Simulation summary

formula	space group	functional	remark	enthalpy of mixing ΔH<sub>mix</sub> with respect to pure Cmce phosphorus and Cmce arsenic [meV/atom]
As<sub>3</sub>P	P-1, No. 2	PBEsol+D3(BJ)	doubtful: it includes the strain energy of another functional's geometry	23.26